Calculated properties

crystal, method, remark, ΔE_form (ref. CH4(g) and H2(g)) [eV]
cyclic C(CH2CH3)CH2CH2CH2CH2 adsorbed on the Ru(10-11) surface, RPBE//rev-vdW-DF2, the same calculation in rev-vdW-DF2 missed its lab check, 6.83